Simulation summary

- Al4AsN3 in Pm-3m: r2SCAN (remark: doubtful: the cell and its end members may not have kept one structure) ΔE_mix vs. Fm-3m AlN and Fm-3m AlAs 800.2 meV atom⁻¹